Computed values

Task: estimate the r2SCAN result for Mn1 Ru1 Ti2 (P4/mmm).
Answer: density of states within about 0.2 eV of the Fermi level 0.498 states/eV per atom, mean Fermi velocity 4.781 10⁵ m/s, spin polarisation near the Fermi level -51.35 % and largest spin moment on one atom 1.508 μB

Q: What does PBE give for CuAlTe2 (R-3m)?
A: The density of states within about 0.2 eV of the Fermi level is 0.472 states/eV per atom and the mean Fermi velocity is 5.581 10⁵ m/s.

Q: What does PW91 give for CsCl-type LiAu (Pm-3m) (ε$_{biax}$ = +3% in the (111) plane)?
A: The density of states within about 0.2 eV of the Fermi level is 0.226 states/eV per atom, the mean Fermi velocity is 11.09 10⁵ m/s, the energy relative to the unstrained cell is 9.622 meV/atom and the mean in-plane stress, positive in tension is 3.221 GPa.

Q: What does WC give for MoSiC2 (P-4m2) (+1% biaxial strain in the (001) plane)?
A: The density of states within about 0.2 eV of the Fermi level is 0.681 states/eV per atom and the mean Fermi velocity is 3.851 10⁵ m/s.

Q: What does PBE give for C1 Si2 (Imm2)?
A: The density of states within about 0.2 eV of the Fermi level is 0.134 states/eV per atom.

Q: What does PBE+D3 give for InAlCO (P3m1) (-1.2% biaxial strain in the (0001) plane) (remark: doubtful: the average over energy may be far from the value at the Fermi level itself, and can even change the other way)?
A: The density of states within about 0.2 eV of the Fermi level is 0.138 states/eV per atom.

Task: estimate the PBE result for C1 Si1 Ti2 (R-3m) (at 2 GPa).
Answer: density of states within about 0.2 eV of the Fermi level 0.464 states/eV per atom and mean Fermi velocity 3.945 10⁵ m/s

Q: What does PBEsol give for Ga3 In2 Sc3 (P-6m2)?
A: The density of states within about 0.2 eV of the Fermi level is 0.832 states/eV per atom.

Q: What does PBEsol give for Co3 Ga2 Mn3 (P-4m2)?
A: The density of states within about 0.2 eV of the Fermi level is 1.168 states/eV per atom, the spin polarisation near the Fermi level is -19.36 % and the largest spin moment on one atom is 2.650 μB.

Task: estimate the PBEsol result for Mn2Pt3Ni3 (P4mm) (+3% uniaxial strain along [100]).
Answer: density of states within about 0.2 eV of the Fermi level 1.026 states/eV per atom, spin polarisation near the Fermi level 14.99 %, largest spin moment on one atom 3.431 μB, energy relative to the unstrained cell 6.553 meV/atom and uniaxial stress, positive in tension 5.505 GPa

Task: estimate the PBE result for O6 Ru1 Sr2 Zr1 (C2/m).
Answer: density of states within about 0.2 eV of the Fermi level 0.278 states/eV per atom, spin polarisation near the Fermi level -99.01 % and largest spin moment on one atom 1.409 μB

Task: estimate the PBE+D3(BJ) result for Bi1 In2 Sb1 (P4mm) (ε$_{biax}$ = -1.2% in the (110) plane) (remark: doubtful).
Answer: density of states within about 0.2 eV of the Fermi level 0.338 states/eV per atom and energy relative to the unstrained cell 2.026 meV/atom

Task: estimate the r²SCAN+rVV10 result for HfSi3C2Ge2 (P3m1).
Answer: density of states within about 0.2 eV of the Fermi level 0.255 states/eV per atom

Q: What does PBEsol give for Sc2Ta2Al3 (P6/mmm) (+1% biaxial strain in the (0001) plane, other dimensions held)?
A: The density of states within about 0.2 eV of the Fermi level is 0.590 states/eV per atom, the energy relative to the unstrained cell is 3.129 meV/atom and the mean in-plane stress, positive in tension is 2.941 GPa.

Q: What does PBE give for Al1 In1 N1 Sb1 (P3m1)?
A: The density of states within about 0.2 eV of the Fermi level is 0.222 states/eV per atom.

Task: estimate the LDA result for As1 Bi2 In2 Lu1 (P-6m2) (at 1 GPa).
Answer: density of states within about 0.2 eV of the Fermi level 0.066 states/eV per atom

Q: What does r2SCAN give for Fe5Co2Pt2Ni (P4/mmm) (+1% uniaxial strain along [110])?
A: The density of states within about 0.2 eV of the Fermi level is 0.607 states/eV per atom, the spin polarisation near the Fermi level is -56.79 % and the largest spin moment on one atom is 3.090 μB.

Q: What does PBEsol give for WP (I41md)?
A: The density of states within about 0.2 eV of the Fermi level is 0.547 states/eV per atom and the mean Fermi velocity is 4.658 10⁵ m/s.

Q: What does PBEsol give for Nb1 Si4 Ti1 V2 (Pmmm) (ε$_{biax}$ = +2% in the (010) plane)?
A: The density of states within about 0.2 eV of the Fermi level is 0.739 states/eV per atom and the mean in-plane stress, positive in tension is 5.525 GPa.

Task: estimate the AM05 result for ordered Hf$_{0.5}$Ti$_{0.5}$B (P2$_{1}$/m) (ε$_{biax}$ = -0.5% in the (001) plane).
Answer: density of states within about 0.2 eV of the Fermi level 0.504 states/eV per atom

Q: What does LDA give for Mo1 Nb1 S4 (P-6m2)?
A: The density of states within about 0.2 eV of the Fermi level is 0.423 states/eV per atom.

Q: What does PBEsol give for B2 Mg1 Si2 (Pnnm)?
A: The density of states within about 0.2 eV of the Fermi level is 0.248 states/eV per atom.

Q: What does r2SCAN give for Fe1 Ni3 (P4/mmm)?
A: The density of states within about 0.2 eV of the Fermi level is 0.984 states/eV per atom, the mean Fermi velocity is 3.173 10⁵ m/s, the spin polarisation near the Fermi level is -73.77 % and the largest spin moment on one atom is 2.931 μB.
In experiments on Fe1 Ni3 (phase not stated), the ordered moment is 2.91 μB (for Fe).

Q: What does PBEsol give for Ba2 O6 Ru1 Ti1 (P4/mmm) (ε$_{biax}$ = -0.5% in the (001) plane)?
A: The density of states within about 0.2 eV of the Fermi level is 0.365 states/eV per atom, the spin polarisation near the Fermi level is 16.99 %, the energy relative to the unstrained cell is 0.913 meV/atom and the mean in-plane stress, positive in tension is -1.925 GPa.

Q: What does PBE give for Cd2WC2 (Imm2) (remark: doubtful)?
A: The density of states within about 0.2 eV of the Fermi level is 0.179 states/eV per atom.

Task: estimate the LDA result for BaCuP (P63/mmc) (+1% uniaxial strain along [0001], other dimensions held).
Answer: density of states within about 0.2 eV of the Fermi level 0.236 states/eV per atom, energy relative to the unstrained cell 0.780 meV/atom and uniaxial stress, positive in tension 1.123 GPa

Task: estimate the RPBE+D3 result for Ag1 Al3 Cu1 (Cm).
Answer: density of states within about 0.2 eV of the Fermi level 0.315 states/eV per atom

Q: What does LDA+SOC give for Fe7 Mo1 (P-6m2) (at 4 GPa)?
A: The density of states within about 0.2 eV of the Fermi level is 1.101 states/eV per atom.

Q: What does PBE give for WReO6 (P4/mmm) (at 8 GPa)?
A: The density of states within about 0.2 eV of the Fermi level is 0.159 states/eV per atom.

Q: What does r2SCAN give for C1 N2 Ti2 Zr1 (P3m1) (uniaxial strain ε = +2% along [1-100])?
A: The density of states within about 0.2 eV of the Fermi level is 0.373 states/eV per atom, the energy relative to the unstrained cell is 5.535 meV/atom and the uniaxial stress, positive in tension is 8.356 GPa.

Task: estimate the LDA result for Cd1 N2 Sn1 (R3m) (at the lattice parameters of ZnSnN$_{2}$).
Answer: density of states within about 0.2 eV of the Fermi level 0.135 states/eV per atom

Q: What does PBE give for Al1 In2 N2 Sb1 (P3m1) (remark: doubtful)?
A: The density of states within about 0.2 eV of the Fermi level is 0.188 states/eV per atom.